Crystal	Case	Method	Remark	Result
aqueous-phase peracetic acid oxidation of the Ge-Si bond in a Ge(SiH3)2F-SiH3 cluster representing SiGe	3 further explicit waters, etchant at 1 mol/L, multistep oxidation	ωB97M-V/C-PCM//B3LYP-D4	this method missed its lab check	Gibbs energy of the reactant complex relative to the separated reactants (25 °C) 26.2 kJ/mol; Gibbs energy of the first transition state relative to the separated reactants (Si-O forms and H transfer, 25 °C) 83.7 kJ/mol; Gibbs energy of the intermediate relative to the separated reactants (with the bond whole, 25 °C) 80.7 kJ/mol; Gibbs energy of the second transition state relative to the separated reactants (Ge-O forms, Ge-Si breaks, O-O breaks and H transfer, 25 °C) 92.6 kJ/mol; Gibbs energy of the product complex relative to the separated reactants (25 °C) -424.2 kJ/mol
the aqueous oxidation of the Ge-H bond of GeH(GeH3)F-H (a cluster model of germanium) by peracetic acid	3 further explicit waters, etchant at 1 mol/L, multistep oxidation	PBE0-D3(BJ)/SMD//B3LYP-D4	this method missed its lab check	Gibbs energy of the reactant complex relative to the separated reactants (25 °C) 21.5 kJ/mol; Gibbs energy of the intermediate relative to the separated reactants (adduct, 25 °C) 27.7 kJ/mol; Gibbs energy of the second transition state relative to the separated reactants (Ge-O forms, H-O forms, Ge-H breaks and O-O breaks, 25 °C) 105.5 kJ/mol; Gibbs energy of the product complex relative to the separated reactants (25 °C) -358.2 kJ/mol
the aqueous cleavage of the Si-Ge bond of Si(GeH3)(OH)2-GeH3 (a cluster model of SiGe) by H3PO4	3 further explicit waters, etchant at 1 mol/L, associative path	ωB97M-V/SMD//B3LYP-D4	this method missed its lab check	Gibbs energy of the reactant complex relative to the separated reactants (25 °C) 17.3 kJ/mol; Gibbs energy of the first transition state relative to the separated reactants (Si-O forms, 25 °C) 70.5 kJ/mol; Gibbs energy of the first intermediate relative to the separated reactants (adduct, 25 °C) 64.8 kJ/mol; Gibbs energy of the second transition state relative to the separated reactants (Si-Ge breaks, 25 °C) 79.7 kJ/mol; Gibbs energy of the second intermediate relative to the separated reactants (with the bond broken and a new group on the center, 25 °C) 60.4 kJ/mol; Gibbs energy of the product complex relative to the separated reactants (25 °C) -81.1 kJ/mol
Si-N hydrolysis step in acidic wet etching of SiCN (modeled by the Si(NH2)3-NHSi(CH3)3 cluster) with aqueous H3O⁺	3 further explicit waters, etchant at 1 mol/L, associative path	r2SCAN-D4/SMD//B3LYP-D4	this method missed its lab check	Gibbs energy of the reactant complex relative to the separated reactants (25 °C) -31.8 kJ/mol; Gibbs energy of the first transition state relative to the separated reactants (Si-O forms, 25 °C) -15.0 kJ/mol; Gibbs energy of the first intermediate relative to the separated reactants (adduct, 25 °C) -21.7 kJ/mol; Gibbs energy of the second transition state relative to the separated reactants (H transfer, 25 °C) -13.3 kJ/mol; Gibbs energy of the second intermediate relative to the separated reactants (adduct, 25 °C) -16.5 kJ/mol; Gibbs energy of the third transition state relative to the separated reactants (2 H transfers, 25 °C) -20.8 kJ/mol
Si–F bond-breaking reaction of SiH(SiH3)2–F, a cluster model for Si following halogen-based etching, with OH⁻(aq)	3 further explicit waters, etchant at 1 mol/L, associative path	r2SCAN-D4/SMD//B3LYP-D4	this method missed its lab check	Gibbs energy of the reactant complex relative to the separated reactants (25 °C) 33.5 kJ/mol; Gibbs energy of the intermediate relative to the separated reactants (adduct, 25 °C) -13.8 kJ/mol; Gibbs energy of the second transition state relative to the separated reactants (Si-F breaks, 25 °C) -8.0 kJ/mol; Gibbs energy of the product complex relative to the separated reactants (25 °C) -34.3 kJ/mol
aqueous-phase oxidation by the HO2⁻ anion of the Ge–H bond in SiGe modeled as a GeH2(SiH3)–H cluster	3 further explicit waters, etchant at 1 mol/L, one-step oxidation	ωB97M-V/C-PCM//B3LYP-D4	this method missed its lab check	Gibbs energy of the reactant complex relative to the separated reactants (25 °C) 37.2 kJ/mol; Gibbs energy of the product complex relative to the separated reactants (25 °C) -332.7 kJ/mol
H3PO4-induced splitting of GeF3-OGe(OH)3 (GeO2 model cluster) at its Ge–O bond under aqueous conditions	3 further explicit waters, etchant at 1 mol/L, associative path	PBE0-D3(BJ)/SMD//B3LYP-D4	this method missed its lab check	Gibbs energy of the reactant complex relative to the separated reactants (25 °C) 11.9 kJ/mol; Gibbs energy of the first intermediate relative to the separated reactants (adduct, 25 °C) -33.8 kJ/mol; Gibbs energy of the second transition state relative to the separated reactants (Ge-O forms, 25 °C) -9.1 kJ/mol; Gibbs energy of the second intermediate relative to the separated reactants (adduct, 25 °C) -51.3 kJ/mol; Gibbs energy of the third transition state relative to the separated reactants (2 H transfers, 25 °C) -13.6 kJ/mol; Gibbs energy of the third intermediate relative to the separated reactants (adduct, 25 °C) -38.0 kJ/mol
hydrolytic Ge–O scission in aqueous acid (H3O⁺) of the GeF3-OSiH3 cluster representing the oxide of SiGe	3 further explicit waters, etchant at 1 mol/L	PBE0-D3(BJ)/SMD//B3LYP-D4	this method missed its lab check	Gibbs energy of the reactant complex relative to the separated reactants (25 °C) 40.8 kJ/mol; Gibbs energy of the product complex relative to the separated reactants (25 °C) 4.9 kJ/mol
aqueous H2O2 oxidation of the Si-C bond in a SiF3-CH3 cluster representing low-k SiCOH	3 further explicit waters, etchant at 1 mol/L, multistep oxidation	PBE0-D3(BJ)/SMD//B3LYP-D4	this method missed its lab check	Gibbs energy of the reactant complex relative to the separated reactants (25 °C) 31.3 kJ/mol; Gibbs energy of the intermediate relative to the separated reactants (adduct, 25 °C) 52.4 kJ/mol; Gibbs energy of the second transition state relative to the separated reactants (C-O forms, Si-C breaks and O-O breaks, 25 °C) 122.5 kJ/mol; Gibbs energy of the product complex relative to the separated reactants (25 °C) -306.3 kJ/mol
the aqueous cleavage of the Ge-O bond of GeCl2(OH)-OGeH3 (a cluster model of GeO2) by water	3 further explicit waters, in pure water, associative path	ωB97M-V/SMD//B3LYP-D4	this method missed its lab check	Gibbs energy of the reactant complex relative to the separated reactants (25 °C) 16.3 kJ/mol; Gibbs energy of the first transition state relative to the separated reactants (Ge-O forms, 25 °C) 27.5 kJ/mol; Gibbs energy of the first intermediate relative to the separated reactants (adduct, 25 °C) 13.8 kJ/mol; Gibbs energy of the second transition state relative to the separated reactants (H transfer, 25 °C) 27.1 kJ/mol; Gibbs energy of the second intermediate relative to the separated reactants (adduct, 25 °C) 24.7 kJ/mol; Gibbs energy of the third intermediate relative to the separated reactants (adduct, 25 °C) 16.6 kJ/mol
water attack with Si–N bond rupture, facilitated by H3PO4 in aqueous solution, on SiH-NH at a corner of the Si4(NH)6 cage (a silicon nitride cluster with H on all other corners)	3 further explicit waters, etchant at 1 mol/L, associative path	r2SCAN-D4/SMD//B3LYP-D4	this method missed its lab check	Gibbs energy of the reactant complex relative to the separated reactants (25 °C) -7.0 kJ/mol; Gibbs energy of the intermediate relative to the separated reactants (adduct, 25 °C) -16.9 kJ/mol; Gibbs energy of the product complex relative to the separated reactants (25 °C) -130.0 kJ/mol
the aqueous oxidation of the Si-Si bond of Si(OH)-Si across the dimer of a nine-atom cage cut from Si(100) and capped with H (a cluster model of silicon) by HO2⁻	3 further explicit waters, etchant at 1 mol/L, multistep oxidation	ωB97M-V/SMD//B3LYP-D4	this method missed its lab check	Gibbs energy of the reactant complex relative to the separated reactants (25 °C) -20.5 kJ/mol; Gibbs energy of the first transition state relative to the separated reactants (Si-O forms, 25 °C) 13.3 kJ/mol; Gibbs energy of the intermediate relative to the separated reactants (adduct, 25 °C) -8.1 kJ/mol; Gibbs energy of the second transition state relative to the separated reactants (Si-O forms, Si-Si breaks, O-O breaks and H transfer, 25 °C) 10.3 kJ/mol; Gibbs energy of the product complex relative to the separated reactants (25 °C) -514.0 kJ/mol
H2SO4-induced splitting of In(OH)2(H2O)-AsH2 (InAs model cluster) at its In–As bond under aqueous conditions	3 further explicit waters, etchant at 1 mol/L, its parts already together, a path on which the metal first binds the new group	LC-ωPBE-D3(BJ)/SMD//B3LYP-D4	this method missed its lab check; includes the metal's uptake of water; the metal may hold too few waters	Gibbs energy of the reactant complex relative to the separated reactants (25 °C) -84.3 kJ/mol; Gibbs energy of the first intermediate relative to the separated reactants (with the bond whole and a new group other than water on the metal, 25 °C) -94.7 kJ/mol; Gibbs energy of the second transition state relative to the separated reactants (2 H transfers, 25 °C) -18.8 kJ/mol; Gibbs energy of the second intermediate relative to the separated reactants (with the bond whole and a new group other than water on the metal, 25 °C) -69.4 kJ/mol; Gibbs energy of the third transition state relative to the separated reactants (In-O forms, 25 °C) -60.6 kJ/mol; Gibbs energy of the third intermediate relative to the separated reactants (with the bond whole and a new group other than water on the metal, 25 °C) -65.8 kJ/mol
aqueous Si-Si bond oxidation reaction Si(OH)3-SiH3 + Br2 (cluster model of silicon)	3 further explicit waters, etchant at 1 mol/L, one-step oxidation	PBE0-D3(BJ)/SMD//B3LYP-D4	this method missed its lab check; a structure keeps a stray imaginary mode	Gibbs energy of the reactant complex relative to the separated reactants (25 °C) 19.3 kJ/mol
aqueous Si–N bond hydrolysis in the silicon nitride model cluster Si(NHSiH3)2(OH)-NHSiH3 with assistance from H2PO4⁻	3 further explicit waters, etchant at 1 mol/L, associative path	PBE0-D3(BJ)/SMD//B3LYP-D4	this method missed its lab check	Gibbs energy of the reactant complex relative to the separated reactants (25 °C) 11.2 kJ/mol; Gibbs energy of the first transition state relative to the separated reactants (Si-O forms, 25 °C) 75.9 kJ/mol; Gibbs energy of the first intermediate relative to the separated reactants (adduct, 25 °C) 59.4 kJ/mol; Gibbs energy of the second transition state relative to the separated reactants (H transfer, 25 °C) 56.6 kJ/mol; Gibbs energy of the second intermediate relative to the separated reactants (adduct, 25 °C) 36.6 kJ/mol; Gibbs energy of the product complex relative to the separated reactants (25 °C) -16.8 kJ/mol
H3PO4-induced splitting of Si(CH2SiH3)(OH)2-NHSiH3 (SiCN model cluster) at its Si–N bond under aqueous conditions	3 further explicit waters, etchant at 1 mol/L, associative path	PBE0-D3(BJ)/SMD//B3LYP-D4	this method missed its lab check	Gibbs energy of the reactant complex relative to the separated reactants (25 °C) 11.5 kJ/mol; Gibbs energy of the first transition state relative to the separated reactants (Si-O forms, 25 °C) 37.0 kJ/mol; Gibbs energy of the intermediate relative to the separated reactants (adduct, 25 °C) 16.1 kJ/mol; Gibbs energy of the second transition state relative to the separated reactants (Si-N breaks, 25 °C) 14.0 kJ/mol; Gibbs energy of the product complex relative to the separated reactants (25 °C) -42.4 kJ/mol